Calculated properties

r2SCAN+rVV10 run on VCaBaO4 (I4mm, #107), in the SrCaVO4 lattice finished: theoretical band gap = 0.0 eV